Simulation summary

[r2SCAN meta-GGA] CdHg4Se3Te2 in Imm2, +0.8% biaxial strain in the (001) plane: total energy per atom referenced to zero strain = 0.449 meV per atom, mean in-plane stress (negative in compression) = 0.276 GPa
[LAK] wurtzite GaN in P63mc, +2.25% shear strain between [1-100] and [11-20]: total energy per atom referenced to zero strain = 2.503 meV per atom, shear stress σs = 2.759 GPa
[HSE06+D3(BJ)] TiF in R-3m, +1% biaxial strain in the (0001) plane: total energy per atom referenced to zero strain = 2.421 meV per atom, mean in-plane stress (negative in compression) = 3.103 GPa
[GFN1-xTB (tight binding)] GeSiC2 in R3m, +0.5% uniaxial strain along [0001]: total energy per atom referenced to zero strain = 0.360 meV per atom, uniaxial stress σ (positive in tension) = 1.873 GPa
[DFT (PBEsol)] Ga₄ZnP₄S in R3m, +0.5% equibiaxial strain in (11-20): total energy per atom referenced to zero strain = 0.549 meV per atom, mean in-plane stress (negative in compression) = 0.876 GPa
[LAK] Sr₃SSe₂ in P-3m1, +1% uniaxial strain parallel to [1-100]: total energy per atom referenced to zero strain = 0.576 meV per atom, uniaxial stress σ (positive in tension) = 0.715 GPa
[r2SCAN meta-GGA] hexagonal ZnTe in P6₃mc, +1.5% biaxial (10-10) strain at constant perpendicular cell length: total energy per atom referenced to zero strain = 4.588 meV per atom, mean in-plane stress (negative in compression) = 1.657 GPa
[PET-OMat-S (machine-learned potential)] AlGaB₂N₄ in Pm, -3% equibiaxial strain in (010): total energy per atom referenced to zero strain = 30.68 meV per atom, mean in-plane stress (negative in compression) = -20.23 GPa
[DFT-LDA] ZnNaAsO₄ in I-4, uniaxially strained by +2% along [100], zero transverse strain: total energy per atom referenced to zero strain = 1.332 meV per atom, uniaxial stress σ (positive in tension) = 1.541 GPa
[r2SCAN meta-GGA] InGa2AlSb2As2 in Cm, -3% uniaxial strain along [001], other dimensions held: total energy per atom referenced to zero strain = 8.972 meV per atom, uniaxial stress σ (positive in tension) = -3.591 GPa
[r2SCAN meta-GGA] normal spinel Al₂MgO₄, +1.6% uniaxial strain parallel to [110]: total energy per atom referenced to zero strain = 1.994 meV per atom, uniaxial stress σ (positive in tension) = 4.418 GPa
[PET-MAD-S 1.6+D3(BJ) (machine-learned potential)] MgRb₂CsBr₅ in Immm, +1.5% equibiaxial strain in (100): total energy per atom referenced to zero strain = 1.896 meV per atom, mean in-plane stress (negative in compression) = 0.545 GPa
[PET-OMat-S+D3(BJ) (machine-learned potential)] In₂Cd₂Zn₃S₈ in F222, -3.6% equibiaxial strain in (001): total energy per atom referenced to zero strain = 13.32 meV per atom, mean in-plane stress (negative in compression) = -2.717 GPa
[r2SCAN+D4] Sr2CaGaN3 in P4/mmm, +5.4% shear strain between [110] and [001]: total energy per atom referenced to zero strain = 5.477 meV per atom, shear stress σs = 1.792 GPa
[r2SCAN-L] Zn2SSe in I-42d, -1% biaxial strain in the (110) plane: total energy per atom referenced to zero strain = 1.860 meV per atom, mean in-plane stress (negative in compression) = -1.292 GPa
[PET-OMat-S (machine-learned potential)] CoMn₂Ge in F-43m, -3% biaxial (001) strain at constant perpendicular cell length: total energy per atom referenced to zero strain = 31.71 meV per atom, mean in-plane stress (negative in compression) = -15.17 GPa
[PET-MAD-S 1.6+D3(BJ) (machine-learned potential)] Ga8TeSe7 in P3m1, -1.5% uniaxial strain along [11-20]: total energy per atom referenced to zero strain = 1.562 meV per atom, uniaxial stress σ (positive in tension) = -1.366 GPa
[r2SCAN meta-GGA] TaScO₄ in I-4m2, uniaxially strained by -2.25% along [001], zero transverse strain: total energy per atom referenced to zero strain = 4.680 meV per atom, uniaxial stress σ (positive in tension) = -4.637 GPa
[DFT-LDA] layered NbLiO₂, +2.4% biaxial (11-20) strain at constant perpendicular cell length: total energy per atom referenced to zero strain = 12.69 meV per atom, mean in-plane stress (negative in compression) = 8.659 GPa
[MS1] delafossite LaCuO2 in R-3m, +1% uniaxial strain along [11-20]: total energy per atom referenced to zero strain = 0.635 meV per atom, uniaxial stress σ (positive in tension) = 1.199 GPa
[DFT (PBEsol)] KNa2PO3S in Cm, -1.5% biaxial strain in the (001) plane: total energy per atom referenced to zero strain = 1.144 meV per atom, mean in-plane stress (negative in compression) = -0.758 GPa
[MACE-MPA-0 (machine-learned potential)] In₂Sr₄CaBaO₂ in I4/mmm, [001]–[100] shear strain: +1.12%: total energy per atom referenced to zero strain = 0.370 meV per atom, shear stress σs = 0.369 GPa
[GFN1-xTB (tight binding)] AlGa2PAs2 in I-4m2, +2% uniaxial strain along [100]: total energy per atom referenced to zero strain = 2.291 meV per atom, uniaxial stress σ (positive in tension) = 1.594 GPa
[r2SCAN meta-GGA] B₄P₃Sb in Amm2, -0.75% uniaxial strain parallel to [100]: total energy per atom referenced to zero strain = 0.821 meV per atom, uniaxial stress σ (positive in tension) = -2.545 GPa